Calculated properties

ordered SrMo0.5W0.5O4 [I-4] by HSE06+BSE → binding energy of the first direct exciton 1.950 eV, spectral position of the lowest-energy bright exciton 4.460 eV, index of refraction at 589 nm (excitons included) 1.967
RbNaS (rubidium sodium sulfide) [F-43m] by HSE06+BSE → binding energy of the first direct exciton 0.588 eV, spectral position of the lowest-energy bright exciton 2.616 eV, index of refraction at 589 nm (excitons included) 2.387
GeN2 [Pa-3], keeping the SiN2 lattice by HSE06+BSE → binding energy of the first direct exciton 0.361 eV, index of refraction at 589 nm (excitons included) 2.347
Ca5B3O9F [Cm], at a pressure of 2 GPa by HSE06+BSE → binding energy of the first direct exciton 0.860 eV, index of refraction at 589 nm (excitons included) 1.750
CsMgBeCl5 (cesium magnesium beryllium chloride) [P1] by HSE06+BSE → binding energy of the first direct exciton 1.208 eV, spectral position of the lowest-energy bright exciton 5.440 eV, index of refraction at 589 nm (excitons included) 1.707
KSiO2H [Cmcm], keeping the KCO2H lattice by G0W0+BSE → binding energy of the first direct exciton 1.008 eV, spectral position of the lowest-energy bright exciton 3.241 eV, index of refraction at 589 nm (excitons included) 1.742
AlBN2 [Pmc21], under biaxial strain of -0.5% in the (001) plane by HSE06+BSE → binding energy of the first direct exciton 0.437 eV, spectral position of the lowest-energy bright exciton 5.675 eV, index of refraction at 589 nm (excitons included) 2.242
potassium azide [R-3m], +6.75% [1-100]/[11-20] shear strain by HSE06+BSE → binding energy of the first direct exciton 3.982 eV, spectral position of the lowest-energy bright exciton 4.481 eV